detailed balance with unit sticking on optB88-vdW//rev-vdW-DF2 predicts that MoH2Cp2 adsorbed on Mo(321) (remark: the same calculation in rev-vdW-DF2 missed its lab check on binding energies) has a log10(k$_d$/s⁻¹) for desorption at 200 °C of -29.7, a log10(k$_d$/s⁻¹) for desorption at 300 °C of -21.5 and a log10(k$_d$/s⁻¹) for desorption at 400 °C of -15.8.